* CsCl-type VRu, under uniaxial strain of +1.2% in the [111] direction: PBEsol electronic DOS in a window of about ±0.2 eV centered on the Fermi energy 1.663 states/eV per atom, average band velocity magnitude at EF 2.991 10⁵ m/s, ΔE vs. the undeformed cell 1.565 meV atom⁻¹, σ (uniaxial, tension positive) 3.374 GPa
* NbMn2Te6 in C2/m, no. 12, under biaxial strain of +0.8% in the (010) plane: rVV10 lattice parameter along the a axis 15.17 angstrom, b lattice parameter 3.764 angstrom, lattice constant c 9.032 angstrom, calculated density 6.619 g/cm^3, mean NN distance 2.685 angstrom, shortest bond length from Mn to its first coordination sphere 2.648 angstrom
* CoNiAgCu in Pmm2, +0.5% uniaxial strain along [001]: r2SCAN electronic DOS in a window of about ±0.2 eV centered on the Fermi energy 0.674 states/eV per atom, average band velocity magnitude at EF 3.847 10⁵ m/s, spin polarisation in the vicinity of the Fermi level -58.47 %, largest on-site spin moment 2.090 μB, M_orb for the most magnetic atomic species 0.095 μB, ΔE vs. the undeformed cell 0.194 meV atom⁻¹
* KMgSbBr2Cl4 in C2, no. 5: LDA (remark: doubtful: it includes the strain energy of another functional's geometry) E_f -1.75 eV atom⁻¹
* TaNi2 in Fd-3m, no. 227: PBEsol electronic DOS in a window of about ±0.2 eV centered on the Fermi energy 1.397 states/eV per atom, modulus of rigidity (Hill average) 110.0 GPa, E_VRH 287.6 GPa, elastic stiffness constant C11 362.1 GPa, elastic stiffness constant C12 193.0 GPa, elastic stiffness constant C44 131.1 GPa
* Rb4F3Br in Pmmm, no. 47: r2SCAN volume 27.8 Å³ per atom
* ordered ScTa0.5Nb0.5N2O in Pm, no. 6: PBEsol calculated direct band gap 2.290 eV
* Cr5Se4 in I4/m, no. 87: PBEsol electronic DOS in a window of about ±0.2 eV centered on the Fermi energy 0.989 states/eV per atom
* C4H3F2N in Pbca, at 3 GPa: r2SCAN+D3(BJ) hole conductivity effective mass (directional harmonic mean) 1.783 m_e
* LaFI2 in P6_3/mmc, no. 194: PBEsol+D3(BJ) hole conductivity effective mass (directional harmonic mean) 0.503 m_e, modulus of rigidity (Hill average) 22.37 GPa, E_VRH 56.92 GPa, elastic stiffness constant C11 92.03 GPa, elastic stiffness constant C12 40.42 GPa
* La2RhAl4Ge2 in I4/mmm, no. 139: HSE06 (remark: doubtful: it includes the strain energy of another functional's geometry) E_f -0.89 eV atom⁻¹
* Fe3Ir8 in C2/m, no. 12, [001]–[010] shear strain: +2.25%: r2SCAN calculated bandgap energy 0.00 eV
* cubic lanthanum titanium trioxide: PBEsol electronic DOS in a window of about ±0.2 eV centered on the Fermi energy 0.389 states/eV per atom
* Mn2CrGeS6 in R3, no. 146, [0001] axis strained by +4.5%, remaining dimensions unchanged: optB88-vdW net spin moment 0.60 μB/atom
* Ca2TiO3F2 in P4/nmm: vdW-DF-C09 calculated bandgap energy 2.34 eV
* WCr2PtC in P4/mmm, no. 123: r2SCAN electronic DOS in a window of about ±0.4 eV centered on the Fermi energy 0.680 states/eV per atom, modulus of rigidity (Hill average) 140.5 GPa, E_VRH 348.8 GPa, largest on-site spin moment 1.877 μB, Poisson's ratio from the Hill-averaged bulk and shear moduli 0.241, isotropic aggregate VP 5.638 km s⁻¹